Simulation summary

Si vacancy on the Si termination of C11b-phase MoSi2(112), surface atoms displaced to the lowest-energy structure found in the as-cut cell; DFT-r2SCAN (remark: not checked against measurements; may depend on the cell's size; this form of the face wouldn't be stable in equilibrium); Vineyard prefactor for hopping across [11-1]: 3.9 THz; modulus of the imaginary normal-mode frequency at the saddle-point configuration, across [11-1]: 3.1 THz